Simulation summary

Formula  Space group  Functional  Average electronic part of the relative permittivity
cubic ordered ZnTe0.25S0.75  No. 215  PBE+U+D3(BJ)  6.552